Calculated properties

Formula; Space group; System; Functional; Remark; Result; expt.
Ir2SnPb7; Cm; -; DFT-LDA; -; DOS near EF (about ±0.4 eV) 0.494 states/eV per atom; -
c-In2O3; -; W_{In} defect (site 1 of 2), 1 in 16; HSE06 hybrid DFT; doubtful: the moment doesn't fit the electron count, so bands are partly filled on this k-mesh; "calculated max. energy gap near EF 2.496 eV; calculated HOMO-LUMO gap 0.000 eV; total spin moment per cell 2.75 Bohr magnetons; max. atomic spin moment ms 1.962 Bohr magnetons"; undoped In2O3 (Ia-3): band gap 2.62 eV (single crystal, indirect forbidden, optical absorption)
IrNiCu2(110) surface; P4mm; 9.2 Å film; r2SCAN meta-GGA; -; work function φ 5.0 eV; -
Co2PtNiCu4; P3m1; (11-20) surface, 3.8 Å film; HSE06 hybrid DFT; -; work function φ 4.3 eV; -
Li3NbO4; I-43m; Hf substituting for Nb, 1 in 4; HSE06 hybrid DFT; doubtful: it includes the strain energy of another functional's geometry; ΔE_sub 1.8 eV; -
Ga4SeS3; P-6m2; Pb_{Ga} defect (site 4 of 4), 1 in 24; rMS-RPBEl; doubtful; "total spin moment per cell 0.249 Bohr magnetons; max. atomic spin moment ms 0.037 Bohr magnetons"; -
Pt4Cu3; I4/mmm; Ni_{Pt} defect (site 1 of 2), 1 in 20; HSE06 hybrid DFT; -; DOS near EF (about ±0.4 eV) 0.577 states/eV per atom; -
LiTlHgTe2(110) surface; C2/m; 8.6 Å film; r2SCAN+SOC; doubtful: it includes the strain energy of another functional's geometry; surface energy γ 0.2 J m-2; -